DFT results

formula & case & method & remark & Al 2p3/2 XPS peak position on a binding-energy scale zeroed at the adsorbate-free surface's vacuum level and calibrated with one measured line [eV] \\
\hline
bare (0001) surface of α-Al$_{2}$O$_{3}$ & surface Al atom (bonded to 3 O, and to C of the adsorbate; 0.7 Å above the adsorbate-free surface's top heavy atom) beside reacted SiHMe3 (split into C2H7Si (on Al and O) and CH3 (on Al)), 0.73 nm⁻² coverage & PBEsol ΔSCF on r2SCAN+rVV10 geometries & its lab check passed, but had no case like this; its calibration, in a metal, may not carry over; other products may be lower & 77.92 \\